First-principles data

With r2SCAN+rVV10, we obtain for a Hf atom (in C16H41HfN4; bonded to 4 N, and to O of the surface) of reacted Hf(NEt2)4 (turned into C16H41HfN4 (with H from the slab, on O)) on Si(100)-(2×1) slab with one OH at the same end of every dimer in a row and one H at the opposite end (adsorbed at an areal density of 0.42/nm²) (remark: the surface is metastable, as it has a lower form; other products may be lower) a smallest bond length d(Hf–N) of 2.03 Å, a longest Hf–N bond length of 2.43 Å, a Hf–O bond length to the surface of 2.08 Å and a Δz above the uppermost heavy atom of the adsorbate-free surface of 2.2 Å. With r2SCAN+rVV10, we obtain for a Hf atom (in C9H24HfN3; bonded to 3 N, and to 3 O of the surface) of the adsorbed product of the step O-H* + Hf(NEtMe)4 → O-Hf(NEtMe)3* + HNEtMe on hydroxylated monoclinic ($\bar{1}$11) ZrO$_2$ with surface densities of 2.3 × 10¹⁴ cm⁻² terminal OH, 2.3 × 10¹⁴ cm⁻² bridging OH and 2.3 × 10¹⁴ cm⁻² H$_2$O (adsorbed at an areal density of 0.75/nm²) (remark: the product may have lower forms) a smallest bond length d(Hf–N) of 2.06 Å, a longest Hf–N bond length of 2.27 Å, a shortest Hf–O_surf bond distance of 2.13 Å, a longest Hf–O(surf) bond length of 2.29 Å and a Δz above the uppermost heavy atom of the adsorbate-free surface of 0.6 Å.